Hf3Ir2Y (#26) by r²SCAN -> asymmetry parameter η of the Y EFG tensor 0.40